Relaxed structures from a DFT study of an O vacancy near the interface of amorphous Al2O3 on bixbyite In2O3(001)

They can include metastable forms and reference structures, such as a clean host or a free molecule. Learned potentials proposed many of the starting structures, and made any amorphous part.

A periodic cell (Al88In96O275, charge +1, net moment 1 μB), relaxed in HSE06:
459
Lattice="10.1571 10.1571 0 -10.1571 10.1571 0 0 0 26.5713" pbc="T T T"
O -0.689 3.249 0.012
O -1.347 6.393 -0.003
O -0.581 13.411 0.007
O 1.802 4.33 0.09
O -3.713 14.206 0.15
O -3.748 4.006 0.189
O -6.335 9.56 0.345
O 1.952 14.669 0.266
O 3.86 9.541 0.364
In -7.482 7.819 0.95
In 2.682 7.89 1.032
In 0.043 4.932 1.122
In 0.196 9.889 1.092
In -2.3 12.876 1.123
In 0.092 15.12 1.114
In 0.167 19.995 1.072
In -2.347 2.69 1.151
In 2.679 2.773 1.208
In -2.55 7.793 1.163
In 7.603 7.768 1.159
In -4.88 10.766 1.225
In -4.808 5.465 1.285
In 5.362 5.47 1.293
In 5.277 10.752 1.278
In 2.711 12.974 1.259
O -0.853 1.247 2.093
O 1.206 6.436 2.099
O -3.862 9.13 2.125
O 6.302 9.107 2.147
O -0.863 11.431 2.108
O 1.197 16.617 2.146
O -6.015 14.234 2.19
O -6.155 6.831 2.323
O 4.005 6.828 2.344
O 4.183 14.234 2.261
O -8.462 9.215 2.395
O 1.694 9.213 2.45
O -1.452 4.136 2.509
O -3.364 6.375 2.534
O -1.088 8.695 2.484
O -6.518 11.529 2.532
O -1.431 14.309 2.492
O -3.363 16.519 2.542
O -1.096 18.83 2.483
O 1.336 3.661 2.628
O 3.65 11.524 2.568
O -3.684 11.922 2.615
O 6.484 11.899 2.655
O 1.356 13.818 2.689
In 2.64 5.26 3.318
In -2.355 10.313 3.333
In 7.816 10.288 3.344
In 2.648 15.429 3.33
In -0.192 2.689 3.688
In -4.643 7.793 3.675
In 0.469 7.773 3.653
In 5.521 7.787 3.696
In -5.265 12.866 3.75
In -0.189 12.854 3.699
In 0.475 17.935 3.658
In 4.898 12.863 3.789
In -7.502 10.334 3.989
In 2.657 10.342 4.03
In -2.382 5.244 4.081
In -2.369 15.398 4.08
O 1.343 1.728 4.824
O -1.058 6.822 4.802
O -6.165 8.748 4.753
O 3.997 8.748 4.767
O 1.337 11.881 4.848
O -3.732 13.854 4.822
O 6.431 13.856 4.839
O -1.054 16.981 4.81
O 3.646 4.153 4.891
O 1.713 6.379 4.862
O -3.379 9.209 4.851
O 6.784 9.205 4.869
O 8.742 11.447 4.866
O -1.424 11.451 4.869
O 3.645 14.314 4.925
O 1.722 16.538 4.883
O -3.849 6.458 5.238
O 6.316 6.453 5.243
O -8.91 9.133 5.197
O 1.243 9.125 5.217
O -0.959 4.048 5.263
O -6.066 11.511 5.261
O 4.09 11.511 5.296
O -0.962 14.207 5.268
In 0.15 0.511 6.225
In -2.386 2.711 6.239
In 2.681 2.717 6.229
In 0.147 5.599 6.229
In -7.491 7.796 6.221
In -2.411 7.797 6.215
In 2.662 7.792 6.221
In 7.752 7.793 6.225
In -4.94 9.987 6.211
In 5.221 9.983 6.227
In 0.143 10.668 6.232
In -2.393 12.867 6.236
In 2.676 12.881 6.247
In -4.944 15.069 6.243
In 0.152 15.759 6.233
In 5.212 15.076 6.256
O 1.267 4.062 7.2
O -6.07 6.456 7.2
O 4.085 6.45 7.191
O -0.985 9.133 7.175
O -3.826 11.531 7.18
O 6.339 11.532 7.186
O 1.26 14.222 7.215
O -0.976 19.291 7.176
O -6.52 9.22 7.54
O 3.636 9.213 7.548
O -1.042 1.738 7.635
O -3.366 4.138 7.56
O -1.433 6.375 7.551
O 1.327 6.826 7.638
O -3.758 8.769 7.618
O 6.403 8.766 7.629
O -8.444 11.45 7.577
O 1.709 11.45 7.59
O -1.048 11.895 7.639
O -3.367 14.294 7.555
O -1.429 16.531 7.558
O 1.331 16.988 7.644
O -6.134 13.833 7.662
O 4.021 13.839 7.683
In 2.676 5.254 8.432
In -2.41 10.334 8.404
In 7.753 10.336 8.406
In 2.674 15.415 8.442
In 0.497 2.713 8.762
In -5.297 7.805 8.752
In -0.214 7.795 8.761
In 4.858 7.801 8.754
In -4.591 12.872 8.777
In 0.493 12.867 8.771
In 5.567 12.872 8.782
In -0.211 17.952 8.766
In -2.39 5.256 9.093
In -7.484 10.331 9.107
In 2.672 10.329 9.113
In -2.39 15.41 9.094
O -3.746 6.832 9.832
O 6.41 6.828 9.831
O -1.044 3.671 9.864
O 1.324 8.764 9.888
O -1.437 9.22 9.928
O 8.722 9.219 9.929
O -3.37 11.451 9.935
O 6.789 11.452 9.939
O -6.142 11.894 9.924
O 4.015 11.892 9.931
O -1.046 13.828 9.869
O 1.328 18.923 9.887
O 1.709 4.133 9.974
O 3.631 6.392 9.955
O 1.707 14.29 9.983
O 3.633 16.552 9.96
O 1.251 1.369 10.349
O -3.788 4.074 10.3
O -0.966 6.441 10.322
O -6.073 9.161 10.311
O 4.081 9.158 10.316
O -3.79 14.228 10.297
O -0.966 16.596 10.327
O 1.25 11.525 10.357
In -2.378 2.719 11.278
In 2.682 2.688 11.339
In 0.138 4.885 11.295
In -4.911 5.612 11.276
In 5.245 5.609 11.274
In -7.474 7.825 11.3
In -2.434 7.799 11.272
In 2.68 7.824 11.299
In 7.721 7.796 11.271
In 0.116 10.002 11.303
In -4.96 10.694 11.321
In 5.194 10.693 11.323
In 2.681 12.844 11.346
In -2.377 12.873 11.28
In 0.138 15.04 11.302
In 0.118 20.161 11.299
O -3.867 9.143 12.227
O 6.288 9.142 12.221
O -6.023 14.197 12.163
O 4.137 14.197 12.165
O 1.237 6.429 12.34
O 1.238 16.584 12.344
O -0.988 1.371 12.371
O -0.986 11.528 12.377
O -1.404 4.122 12.626
O -3.356 6.37 12.596
O -1.064 8.773 12.629
O -3.737 11.971 12.63
O 6.42 11.97 12.635
O -1.401 14.276 12.632
O -3.36 16.525 12.594
O -1.066 18.932 12.626
O 1.357 3.652 12.738
O -6.127 6.874 12.678
O 4.026 6.873 12.677
O -8.48 9.19 12.652
O 1.677 9.19 12.66
O 1.358 13.806 12.748
O -6.529 11.462 12.833
O 3.626 11.462 12.842
In 2.737 5.268 13.376
In -2.485 10.284 13.435
In 7.67 10.284 13.427
In 2.743 15.424 13.378
In 0.391 7.746 13.782
In 0.383 17.9 13.775
In -0.161 2.722 13.895
In -4.627 7.738 13.92
In 5.521 7.739 13.916
In -5.235 12.882 13.854
In -0.159 12.876 13.909
In 4.924 12.88 13.859
In -2.284 5.307 14.138
In -2.285 15.46 14.138
In -7.575 10.201 14.266
In 2.572 10.208 14.275
O 3.832 4.247 14.806
O 3.833 14.395 14.809
O -1.23 6.974 14.855
O -3.163 8.942 14.884
O 6.982 8.946 14.875
O -1.24 17.129 14.853
O 1.065 1.386 15.042
O -5.978 9.03 14.978
O 4.171 9.035 14.979
O -3.434 3.561 15.099
O 1.064 11.546 15.07
O -3.44 13.72 15.083
O -4.028 6.144 15.25
O 6.13 6.146 15.248
O 2.125 6.257 15.243
O -1.472 11.27 15.202
O 8.68 11.265 15.2
O -4.342 11.388 15.201
O 5.807 11.39 15.214
O 2.145 16.408 15.242
O -0.815 4.152 15.307
O -0.815 14.305 15.323
O 1.115 8.875 15.442
O 1.117 19.028 15.423
Al 7.259 12.145 15.791
Al -2.896 12.152 15.784
Al 7.988 8.044 15.941
Al -2.142 8.052 15.95
Al -0.014 0.141 16.057
Al -5.355 10.268 16.078
Al -0.009 10.313 16.088
Al 4.786 10.272 16.083
O -6.802 11.292 16.22
O 3.349 11.298 16.244
Al -4.133 14.891 16.243
Al -4.13 4.739 16.251
Al 3.051 4.916 16.273
Al 3.055 15.063 16.276
O 1.6 3.845 16.403
O 1.602 13.999 16.419
Al 1.679 17.436 16.643
Al 1.93 2.06 16.678
Al 0.057 4.764 16.685
Al 1.661 7.289 16.653
Al 1.927 12.221 16.713
Al 0.056 14.909 16.707
O -1.002 9.045 16.924
O -1.01 19.183 16.899
O 4.638 14.242 17.125
O -5.524 14.25 17.121
O 0.098 6.488 17.192
O 0.118 16.642 17.187
O -2.703 4.876 17.4
O -3.046 7.587 17.386
O 7.062 7.594 17.373
O -2.708 15.022 17.396
O 0.66 1.033 17.482
O 0.656 11.206 17.525
O 2.843 6.109 17.624
O -4.566 9.869 17.585
O 5.564 9.877 17.595
O -2.847 12.202 17.554
O 7.314 12.192 17.571
O 2.851 16.254 17.628
O 1.473 8.462 18.043
O 1.479 18.628 18.014
O -0.402 3.905 18.268
O -0.399 14.075 18.302
Al -0.281 18.239 18.324
O 2.47 2.736 18.426
Al -2.162 3.477 18.383
Al -2.52 6.305 18.431
Al -0.283 8.117 18.367
Al -2.164 13.62 18.405
Al -2.577 16.459 18.409
O 2.469 12.905 18.461
Al -5.977 13.335 18.546
Al -4.274 8.269 18.587
Al 5.845 8.277 18.587
Al 4.183 13.341 18.559
Al -3.626 10.95 18.711
Al 6.509 10.959 18.712
O -5.982 7.939 18.969
O 4.142 7.955 19.006
Al -9.351 10.782 19.196
Al 1.098 3.56 19.264
Al -7.519 8.666 19.325
Al 0.783 10.843 19.263
Al 1.102 13.73 19.321
Al 3.291 6.161 19.391
O -3.897 6.583 19.431
O 6.221 6.587 19.433
Al 2.608 8.689 19.367
O -5.127 11.949 19.366
O 5.039 11.956 19.383
Al 3.337 16.317 19.386
O -1.251 17.076 19.445
O -1.203 6.913 19.499
O -3.323 9.395 19.611
O 6.822 9.411 19.597
O -0.397 9.521 19.607
O -0.405 19.646 19.57
O -3.181 3.885 19.738
O 4.268 4.532 19.666
O -7.662 10.374 19.727
O -3.226 14.049 19.724
O 4.312 14.693 19.672
O 2.482 10.401 19.773
O -2.416 11.591 20.044
O 0.334 2.128 20.077
O 1.82 4.914 20.123
O 7.787 11.59 20.091
O 0.321 12.334 20.148
O 1.88 15.047 20.188
O 2.149 17.466 20.31
O 2.123 7.327 20.366
Al -4.185 5.314 20.616
Al 8.261 9.716 20.638
Al -4.223 15.449 20.605
Al -1.892 9.804 20.66
Al -6.2 11.135 20.74
Al 3.96 11.167 20.769
Al -3.657 12.703 20.913
Al 6.523 12.743 20.956
O -5.839 6.224 21.238
Al -1.585 16.88 21.247
Al -1.006 2.076 21.308
O 4.268 6.204 21.254
Al -1.533 6.724 21.315
Al 3.714 4.188 21.423
O -7.069 12.589 21.446
Al 3.745 14.389 21.438
Al -0.9 12.412 21.522
O 3.137 12.626 21.521
Al 1.659 6.104 21.633
Al 1.677 16.3 21.622
O -4.619 11.37 21.727
O 5.575 11.387 21.741
O -2.849 15.792 21.749
O -2.824 5.655 21.767
O -2.205 8.338 21.814
O 7.885 8.305 21.784
O -6.41 9.488 21.77
O 3.759 9.495 21.804
O -4.706 14.072 21.797
O 5.502 14.087 21.808
O 9.188 10.586 21.98
O -0.966 10.688 22.008
O -0.089 16.255 21.994
O -2.276 2.962 22.118
O -0.074 5.964 22.117
O -2.398 13.078 22.114
Al -6.159 7.703 22.188
Al 3.963 7.694 22.194
O 0.142 13.546 22.457
Al 1.645 2.804 22.558
O 2.364 4.576 22.554
O 2.484 14.825 22.636
Al 1.82 13.034 22.788
O 2.416 7.28 22.923
O 2.416 17.488 22.86
O -8.68 11.145 22.968
O 1.506 11.163 22.955
Al -3.128 4.258 23.107
Al -3.192 14.383 23.092
Al -7.214 10.172 23.18
Al 2.971 10.226 23.2
Al -3.192 8.309 23.343
Al 6.952 8.277 23.337
Al -0.015 0.078 23.417
Al 0.013 10.286 23.409
Al -0.164 15.098 23.4
O -4.911 7.727 23.476
O 5.225 7.711 23.487
Al -4.428 11.366 23.474
Al 5.756 11.364 23.488
Al -0.05 4.973 23.683
O 0.142 8.633 23.98
O -3.256 10.041 23.98
O 6.88 10 23.981
O 0.123 18.736 23.967
O 0.814 3.375 24.108
O -6.064 11.126 24.099
O 4.127 11.156 24.128
O -1.671 4.726 24.216
O -3.988 5.386 24.2
O -3.999 12.907 24.17
O 6.226 12.895 24.181
O -1.692 14.83 24.169
O -4.003 15.527 24.212
O -2.196 17.538 24.442
O -2.173 7.428 24.457
Al 1.776 17.874 24.528
Al 1.766 7.824 24.558
O -7.638 9.361 24.63
O 2.556 9.409 24.648
O 1.609 13.367 24.57
O 0.871 16.058 24.56
O 0.908 6.072 24.716
O -0.746 1.038 24.77
O -0.669 11.253 24.784
Al -5.312 6.356 24.885
Al 4.903 6.422 24.889
O 4.071 4.658 25.249
O 4.097 14.756 25.226
Al 2.32 15.051 25.165
Al -2.644 5.867 25.273
Al -2.621 15.956 25.269
Al 2.412 5.248 25.352
Al -0.676 7.832 25.434
Al -2.232 10.539 25.377
Al 7.882 10.485 25.392
Al -0.691 17.939 25.405
Al 0.296 2.354 25.488
O 3.189 6.91 25.545
O 3.15 16.99 25.47
Al 0.461 12.458 25.581
Al -4.899 13.496 25.557
Al 5.269 13.459 25.559
Al -6.952 10.69 25.707
Al 3.238 10.705 25.76
O -4.123 6.737 26.294
O 6.044 6.754 26.307
O 8.6 9.141 26.322
O -1.542 9.191 26.328
O -8.573 11.499 26.331
O 0.884 18.283 26.34
O 0.91 8.2 26.365
O -5.937 12.227 26.406
O 4.215 12.21 26.442
O 6.918 11.304 26.547
O -3.209 11.354 26.524
O 1.594 11.384 26.527
O -1.348 16.512 26.555

A periodic cell (Al88In96O275), relaxed in HSE06:
459
Lattice="10.1571 10.1571 0 -10.1571 10.1571 0 0 0 26.5713" pbc="T T T"
O -0.627 3.245 0.047
O -1.332 6.361 -0.001
O -3.723 3.997 0.19
O 1.907 4.468 0.234
O -3.733 14.17 0.162
O 1.966 14.667 0.263
O -6.31 9.533 0.378
O 3.873 9.52 0.361
In -7.472 7.8 0.95
In 2.685 7.837 0.992
In 0.071 4.949 1.136
In -2.538 7.779 1.143
In 7.609 7.769 1.148
In 0.212 9.863 1.079
In -2.291 12.864 1.11
In 0.098 15.117 1.095
In 0.191 20.001 1.072
In -2.318 2.692 1.158
In 2.704 2.796 1.235
In -4.863 10.757 1.242
In 2.722 12.964 1.246
In -4.792 5.456 1.281
In 5.361 5.456 1.284
In 5.288 10.746 1.267
O -0.841 1.243 2.109
O 1.2 6.446 2.145
O -3.844 9.115 2.127
O 6.312 9.103 2.14
O -0.847 11.419 2.098
O 1.2 16.606 2.143
O -5.983 14.227 2.233
O -6.147 6.816 2.329
O 4.009 6.818 2.337
O 4.196 14.224 2.253
O -8.453 9.2 2.404
O 1.712 9.2 2.439
O -1.435 4.135 2.519
O -3.353 6.367 2.534
O -1.081 8.686 2.482
O -6.504 11.523 2.549
O -1.422 14.303 2.481
O -3.358 16.515 2.532
O -1.087 18.827 2.477
O 3.663 11.519 2.562
O -3.665 11.911 2.625
O 1.357 3.65 2.676
O 6.494 11.892 2.656
O 1.369 13.807 2.682
In 2.649 5.26 3.327
In -2.337 10.3 3.326
In 7.826 10.285 3.341
In 2.655 15.418 3.322
In -0.183 2.684 3.7
In -4.632 7.786 3.669
In 0.478 7.777 3.66
In 5.524 7.78 3.683
In -0.181 12.845 3.685
In 0.481 17.929 3.652
In -5.249 12.856 3.763
In 4.908 12.855 3.781
In -7.495 10.328 3.992
In 2.664 10.332 4.013
In -2.372 5.242 4.082
In -2.363 15.392 4.067
O 1.349 1.714 4.838
O -1.05 6.821 4.811
O -6.155 8.741 4.754
O 4.006 8.74 4.765
O 1.345 11.874 4.842
O -3.719 13.851 4.826
O 6.437 13.852 4.839
O -1.049 16.976 4.805
O 3.655 4.149 4.91
O 1.725 6.373 4.882
O -3.369 9.205 4.854
O 6.79 9.199 4.863
O -1.414 11.444 4.865
O 8.745 11.441 4.873
O 3.652 14.308 4.92
O 1.728 16.53 4.879
O 6.321 6.448 5.237
O -3.842 6.454 5.239
O -8.904 9.124 5.201
O 1.252 9.124 5.219
O -0.955 4.045 5.274
O -6.06 11.505 5.274
O 4.095 11.505 5.289
O -0.954 14.202 5.259
In 0.155 0.504 6.228
In -2.383 2.707 6.24
In 2.687 2.714 6.233
In 0.155 5.598 6.232
In -7.486 7.79 6.217
In -2.405 7.794 6.215
In 2.67 7.789 6.223
In 7.755 7.787 6.218
In -4.932 9.979 6.211
In 5.226 9.977 6.219
In 0.15 10.666 6.228
In -2.384 12.863 6.231
In 2.681 12.875 6.239
In -4.938 15.068 6.245
In 0.157 15.754 6.226
In 5.216 15.071 6.251
O 1.271 4.058 7.206
O 4.093 6.448 7.197
O -6.065 6.451 7.2
O -0.979 9.132 7.176
O -3.818 11.528 7.18
O 6.34 11.527 7.183
O 1.264 14.218 7.21
O -0.974 19.285 7.175
O -6.517 9.214 7.542
O 3.641 9.213 7.548
O -1.039 1.732 7.64
O -3.364 4.134 7.561
O -1.43 6.374 7.555
O 1.332 6.824 7.647
O -3.753 8.764 7.621
O 6.407 8.762 7.624
O -8.441 11.447 7.584
O 1.713 11.449 7.588
O -1.043 11.894 7.637
O -3.361 14.29 7.556
O -1.426 16.526 7.554
O 1.334 16.984 7.642
O -6.13 13.831 7.673
O 4.023 13.835 7.679
In 2.68 5.251 8.437
In -2.406 10.333 8.403
In 7.754 10.332 8.404
In 2.677 15.411 8.439
In 0.498 2.711 8.765
In -5.297 7.803 8.753
In -0.213 7.793 8.764
In 4.861 7.801 8.755
In -4.587 12.868 8.777
In 0.495 12.868 8.768
In 5.568 12.87 8.78
In -0.209 17.948 8.763
In -2.391 5.255 9.095
In -7.482 10.328 9.109
In 2.672 10.329 9.111
In -2.389 15.408 9.093
O -3.747 6.832 9.834
O 6.412 6.828 9.83
O -1.044 3.671 9.863
O 1.324 8.766 9.887
O -1.438 9.218 9.929
O 8.723 9.216 9.926
O -3.368 11.449 9.936
O 6.788 11.451 9.935
O -6.141 11.892 9.927
O 4.013 11.893 9.928
O -1.046 13.826 9.868
O 1.328 18.921 9.887
O 1.708 4.132 9.977
O 3.632 6.393 9.958
O 1.706 14.291 9.98
O 3.631 16.552 9.96
O -3.791 4.074 10.299
O -0.969 6.44 10.326
O -6.074 9.159 10.313
O 4.08 9.159 10.315
O -3.79 14.228 10.297
O -0.966 16.595 10.324
O 1.252 1.367 10.351
O 1.248 11.525 10.355
In -2.379 2.719 11.277
In 2.68 2.687 11.343
In 0.135 4.884 11.298
In -4.914 5.612 11.278
In 5.244 5.61 11.275
In -7.476 7.826 11.303
In -2.437 7.799 11.277
In 2.679 7.826 11.3
In 7.722 7.798 11.272
In 0.114 10.004 11.304
In -4.963 10.694 11.325
In 5.191 10.696 11.324
In 2.677 12.845 11.345
In -2.379 12.874 11.281
In 0.135 15.041 11.302
In 0.118 20.16 11.301
O -3.87 9.144 12.227
O 6.288 9.144 12.216
O -6.024 14.198 12.163
O 4.13 14.2 12.163
O 1.234 6.43 12.339
O 1.234 16.587 12.345
O -0.99 1.372 12.366
O -0.991 11.528 12.376
O -1.409 4.124 12.624
O -3.364 6.37 12.598
O -1.067 8.775 12.629
O -3.742 11.972 12.631
O 6.415 11.974 12.627
O -1.409 14.28 12.629
O -3.361 16.528 12.591
O -1.065 18.932 12.624
O 1.351 3.652 12.737
O -6.131 6.874 12.68
O 4.025 6.874 12.675
O -8.479 9.192 12.654
O 1.673 9.192 12.655
O 1.349 13.809 12.743
O -6.535 11.463 12.837
O 3.618 11.465 12.835
In 2.733 5.269 13.377
In -2.491 10.284 13.439
In 7.667 10.287 13.425
In 2.733 15.427 13.383
In 0.386 7.745 13.784
In 0.385 17.905 13.784
In -0.167 2.723 13.902
In -4.636 7.734 13.931
In 5.517 7.742 13.919
In -5.241 12.882 13.86
In -0.168 12.881 13.909
In 4.915 12.885 13.857
In -2.294 5.304 14.142
In -2.294 15.463 14.14
In -7.585 10.207 14.277
In 2.561 10.214 14.275
O 3.813 4.237 14.804
O -1.241 6.975 14.849
O 3.81 14.388 14.807
O -1.245 17.134 14.847
O -3.169 8.939 14.884
O 6.984 8.945 14.867
O -5.984 9.035 14.98
O 4.164 9.041 14.968
O 1.058 1.395 15.051
O -3.451 3.565 15.085
O 1.052 11.552 15.066
O -3.449 13.718 15.087
O 6.112 6.136 15.236
O 2.128 6.266 15.237
O -1.485 11.273 15.202
O 8.673 11.275 15.19
O -4.352 11.386 15.202
O 5.797 11.388 15.193
O 2.144 16.423 15.247
O -0.823 4.156 15.305
O -4.04 6.136 15.255
O -0.827 14.311 15.316
O 1.102 8.886 15.43
O 1.107 19.043 15.426
Al -2.908 12.151 15.791
Al 7.244 12.15 15.779
Al 7.996 8.056 15.94
Al -2.149 8.05 15.952
Al -0.017 0.157 16.07
Al -5.367 10.272 16.085
Al -0.018 10.316 16.087
Al 4.777 10.278 16.076
O -6.812 11.296 16.227
O 3.335 11.302 16.234
Al -4.135 14.893 16.25
Al -4.125 4.732 16.267
Al 3.043 4.914 16.274
Al 3.049 15.066 16.281
O 1.589 3.85 16.4
O 1.589 14.008 16.404
Al 1.923 2.07 16.698
Al 0.04 4.759 16.696
Al 1.656 7.282 16.655
Al 1.914 12.23 16.712
Al 0.042 14.913 16.705
Al 1.666 17.43 16.665
O -1.013 9.047 16.919
O -1.016 19.202 16.902
O 4.625 14.248 17.127
O -5.531 14.25 17.118
O 0.093 6.489 17.183
O 0.099 16.643 17.18
O -2.696 4.857 17.404
O -3.059 7.58 17.382
O 7.066 7.588 17.356
O -2.708 15.024 17.393
O 0.655 1.044 17.499
O 0.643 11.213 17.522
O 7.278 12.206 17.541
O 2.837 6.108 17.621
O -4.575 9.874 17.588
O 5.562 9.866 17.572
O -2.863 12.205 17.559
O 2.84 16.254 17.636
O 1.463 8.475 18.021
O 1.466 18.625 18.027
O -0.403 3.915 18.276
O -0.411 14.075 18.295
Al -0.299 18.283 18.348
O 2.465 2.756 18.433
Al -2.16 3.437 18.415
Al -2.532 6.293 18.427
Al -0.291 8.125 18.364
Al -2.173 13.622 18.409
Al -2.565 16.467 18.403
O 2.444 12.923 18.452
Al -4.283 8.268 18.59
Al 5.849 8.276 18.578
Al -5.981 13.349 18.556
Al 4.163 13.343 18.563
Al -3.645 10.954 18.723
Al 6.484 10.953 18.709
O -5.997 7.957 18.97
O 4.137 7.963 18.98
Al -9.386 10.834 19.237
Al 1.096 3.579 19.291
Al -7.533 8.69 19.338
Al 2.605 8.704 19.343
Al 0.772 10.856 19.264
O 4.978 11.933 19.346
Al 1.086 13.747 19.322
Al 3.306 6.182 19.387
O -3.912 6.581 19.422
O 6.215 6.582 19.406
O -5.143 11.96 19.381
Al 3.327 16.326 19.399
O -1.251 17.098 19.445
O -1.217 6.925 19.482
O -3.331 9.395 19.611
O 6.81 9.389 19.593
O -0.408 9.532 19.602
O -0.418 19.684 19.581
O -3.199 3.907 19.735
O 4.279 4.548 19.665
O -3.229 14.057 19.727
O 4.288 14.691 19.683
O -7.687 10.398 19.756
O 2.464 10.408 19.768
O -2.436 11.594 20.048
O 7.688 11.584 19.992
O 0.307 2.176 20.091
O 1.854 4.915 20.151
O 0.308 12.348 20.151
O 1.843 15.073 20.181
O 2.11 7.339 20.323
O 2.154 17.486 20.328
Al -4.18 5.31 20.616
Al 8.245 9.86 20.636
Al -4.22 15.468 20.601
Al -1.901 9.816 20.66
Al -6.227 11.169 20.773
Al 3.967 11.177 20.761
Al -3.667 12.717 20.918
Al 6.596 12.722 20.94
O -5.836 6.23 21.241
O 4.275 6.24 21.23
Al -1.588 16.945 21.25
Al -1.534 6.743 21.299
Al 3.697 4.225 21.426
Al -0.896 12.425 21.536
O -7.077 12.632 21.493
O 3.139 12.63 21.526
Al 3.77 14.384 21.458
Al -0.695 2.324 21.642
Al 1.663 6.153 21.619
Al 1.673 16.308 21.624
O -4.627 11.388 21.743
O 5.583 11.401 21.729
O -2.849 15.839 21.741
O -2.82 5.672 21.765
O -2.208 8.35 21.81
O 7.909 8.383 21.792
O -6.41 9.5 21.795
O 3.77 9.515 21.788
O -4.707 14.101 21.8
O 5.522 14.087 21.814
O -0.968 10.7 22.011
O 9.222 10.703 21.987
O -0.096 16.283 21.999
O -2.264 2.967 22.103
O -0.069 6.021 22.073
O -2.396 13.102 22.106
Al -6.158 7.706 22.194
Al 3.986 7.721 22.185
O 0.146 13.556 22.473
O 2.393 4.67 22.599
O 2.491 14.828 22.633
Al 1.643 2.879 22.655
Al 1.826 13.036 22.791
O 2.416 7.339 22.877
O 2.42 17.487 22.872
O 1.508 11.161 22.955
Al -3.115 4.249 23.09
O -8.638 11.163 23.056
Al -3.199 14.398 23.086
Al -7.191 10.172 23.224
Al 2.97 10.213 23.195
Al -3.177 8.287 23.345
Al 6.955 8.307 23.328
Al 0.003 0.104 23.412
Al 0.018 10.279 23.405
Al -0.173 15.119 23.395
O -4.9 7.708 23.481
O 5.234 7.723 23.478
Al -4.404 11.355 23.485
Al 5.757 11.368 23.473
Al -0.017 4.913 23.574
O 0.154 8.633 23.976
O -3.236 10.021 23.982
O 6.896 10.024 23.985
O 0.137 18.762 23.974
O -6.02 11.097 24.144
O 4.132 11.144 24.121
O -1.624 4.674 24.19
O -3.955 5.364 24.21
O -3.976 12.897 24.175
O 6.241 12.884 24.182
O -1.701 14.854 24.163
O -4.014 15.532 24.202
O 1.182 3.487 24.404
O -2.152 7.391 24.444
O -2.193 17.564 24.436
Al 1.789 7.784 24.537
Al 1.787 17.868 24.539
O 2.565 9.391 24.646
O 1.634 13.356 24.575
O 0.879 16.053 24.56
O 0.853 6.077 24.667
O -7.604 9.34 24.666
O -0.709 1.087 24.778
O -0.658 11.243 24.789
Al -5.285 6.343 24.886
Al 4.856 6.379 24.877
O 4.052 4.59 25.205
Al 2.321 5.058 25.225
O 4.118 14.745 25.226
Al 2.338 15.047 25.159
Al -2.636 15.99 25.248
Al -2.595 5.825 25.261
Al -0.637 7.774 25.404
Al -2.21 10.506 25.381
Al 7.907 10.519 25.385
Al -0.688 17.96 25.399
Al 0.371 2.343 25.543
O 3.159 6.836 25.479
O 3.164 16.969 25.473
Al 0.476 12.447 25.575
Al 5.292 13.448 25.559
Al -4.907 13.47 25.551
Al -6.925 10.666 25.745
Al 3.251 10.681 25.753
O -4.105 6.728 26.296
O 6.029 6.735 26.293
O -1.518 9.149 26.313
O 8.619 9.166 26.317
O 0.892 18.268 26.342
O 0.924 8.174 26.366
O -8.555 11.457 26.41
O -5.931 12.204 26.434
O 4.233 12.196 26.439
O -3.186 11.319 26.534
O 1.609 11.374 26.525
O -1.354 16.524 26.544
O 6.944 11.316 26.555
O -0.569 13.407 26.568
